Calculated properties

CuHg2GaTe3S (Cm, No. 8), under biaxial strain of +3.6% in the (001) plane by r²SCAN (remark: without LO-TO splitting) → top zone-centre optical mode 277 cm^-1
SrZnC2O6 (R-3), +1.5% biaxial strain in the (10-10) plane by r2SCAN+D3(BJ) (remark: without LO-TO splitting) → top zone-centre optical mode 1422 cm^-1